First-principles data

Compound & Space group & System & Functional & Mean density of states in a window of roughly ±0.4 eV centred on E$_{F}$ [states/eV per atom] \\
\hline
SnSi3CGe3 & R3m & Ga substituting for Sn, 1 in 4 & MS1 & 0.114 \\